formula; symmetry; case; functional; surface energy [J m-2]
Tl2ZrTe3; #11; (10-2) face; DFT (r2SCAN); 0.15